HSEsol predicts that LuHO2 (P21/m) has a calculated smallest direct gap of 5.487 eV. r2SCAN predicts that SrHOF (P63mc) (+1.5% shear strain between [1-100] and [11-20]) has a calculated smallest direct gap of 5.442 eV.